Simulation summary

GGA-PBE gives the (001) surface plane of indium(II) telluride (InTe) (Fm-3m) (9.4 Å thick film) a nearest-neighbor distance averaged over all atoms of 3.118 Å, a slab thickness d between the centres of the outermost atoms of 6.658 Å and a shortest nearest-neighbor distance of 3.090 Å.
GGA-PBEsol gives Ni2CuAl (Pmm2) a min. optical phonon freq. at Γ (imag. as negative) of 140.4 cm^-1.